MgZnO2 (Pmc21) with W on 12.5% of the Mg sites (2.6×10²¹ cm⁻³), ordered alloy, periodic array of neutral dopants, at the undoped r2SCAN lattice, no spin-orbit coupling; TASK on r²SCAN geometries (remark: not checked against measurements; the host is distorted throughout the cell); centroid of the majority-spin W d resonance in the conduction band, measured from the valence band maximum 5.40 eV; low-energy edge of the majority-spin tungsten d level in the conduction band, referenced to the valence band top 4.81 eV; E_top(majority-spin W d, CB) − E_VBM 7.10 eV; occupancy of the majority-spin W d-like state in the CB 0.0 %; fraction on W of the W d level in the majority-spin conduction band 54 %
InGaZnO4 (R3m) with W on 4% of the Zn sites (4.9×10²⁰ cm⁻³), crystal with Ga and Zn in separate layers, periodic array of neutral dopants, at the undoped r2SCAN lattice, site symmetry 3m, no spin-orbit coupling; TASK on r²SCAN geometries (remark: not checked against measurements); centroid of the majority-spin W d resonance in the conduction band, measured from the valence band maximum 4.65 eV; low-energy edge of the majority-spin tungsten d level in the conduction band, referenced to the valence band top 4.60 eV; E_top(majority-spin W d, CB) − E_VBM 4.67 eV; occupancy of the majority-spin W d-like state in the CB 0.0 %; fraction on W of the W d level in the majority-spin conduction band 65 %